Computed values

When a Si atom (bonded to 3 O at 1.63 to 1.65 Å; 0.0 Å from the defect's centre; 3.3 Å into the amorphous SiO2 from the interface) at a Si dangling bond (backed by three O) (charge 0; spin moment 1 μB; 3.3 Å into the amorphous SiO2 from the interface) in a stack of SiO2/Si(001) (model 4) is calculated with hybrid DFT (HSE06) (remark: one small model of the interface), the ground-state intrinsic atomic orbital charge q_IAO of Si is 1.39 e.